Crystal  Space group  Case  Theory  Work function [eV]
rhombohedral Ti3N2(01-15) surface  R-3c  -  r²SCAN+rVV10  3.29
ScNiB2  Pnma  (111) surface, no spin  r2SCAN  3.82
hexagonal Nb5Si3B(11-20) surface  P63/mcm  -  r2SCAN  4.50
Hf3Be2B4  C2/m  (40-1) surface  r2SCAN  4.24
tetragonal pentatantalum trisilicide(102) surface  -  -  r2SCAN  4.29
rhombohedral PdAu6(10-11) surface  R-3m  -  PBEsol  5.15
tetragonal MnFe8(631) surface  I4/mmm  -  r2SCAN  4.08
tetragonal Rh2HfSn(111) surface  I4/mmm  -  r2SCAN  4.18
hexagonal RhB (rhodium monoboride)  P63/mmc  (10-13) facet  r2SCAN  4.75
tetragonal Hf2Al(103) surface  I4/mcm  -  PBEsol  3.83
cubic Ta3Al2N(211) surface  P4132  -  r2SCAN  3.84
hexagonal ThAg2(11-22) surface  P6/mmm  -  r²SCAN+rVV10  3.54
orthorhombic Nb5Ru(101) surface  Cmmm  -  r2SCAN  3.78
Sr3CrN3  P63/m  (10-12) surface, no spin  r2SCAN  2.36
monoclinic Ho2Al3Si2(311) surface  C2/m  -  r2SCAN  3.68
orthorhombic Sc2ZrN(105) surface  Immm  -  r²SCAN+rVV10  3.01